Computed values

Within r²SCAN, the hydrogen interstitial (H_i) in rhombohedral Lu15In4TiN20 (#160) is found to have an interstitial hydrogen binding energy of -0.92 eV, a change in cell volume induced by one extra hydrogen atom of 5.9 Å3 and a change in the cell's net magnetic moment due to a single hydrogen interstitial of 0.00 Bohr magnetons.

Within r²SCAN, orthorhombic YbMn2AsN (#63) is found to have an average volume per atom of 15.3 Å3/atom.